Calculated properties

At the MS-PBEl level, a (101) surface slab of Sc₃PdGa₂ intermetallic (film thickness ~9 Å, {310}-oriented with respect to the parent cubic axes, Pb in place of the outermost Ga) shows a N(E) within ~0.2 eV of EF of 0.675 states/eV per atom. According to r²SCAN, Si on the Pd site (SiPd) in orthorhombic TaPd₂ intermetallic (Immm, no. 71) (1 out of 18) has a N(E) within ~0.4 eV of EF of 0.511 states/eV per atom.